Calculated properties

We ran r2SCAN ΔSCF on an In atom (neighbours O at 2.14, 2.15, 2.19, 2.20, 2.25 and 2.32 Å; nearest metal In at 3.27 Å; 2.37 Å from the defect) at interstitial H (charge +1; as a hydroxyl; nearest metals Zn at 2.3 Å, In at 2.4 Å, In at 2.4 Å, In at 2.6 Å and In at 3.7 Å) in a-In-Zn-O (cation ratio In:Zn = 5:1) (remark: not checked against measurements; a learned potential made the glass; without the cell's charged background, about 0.2 eV higher per unit of positive charge) and found that its In 3d BE shift vs. mean In BE of the defect-free film is 0.09 eV.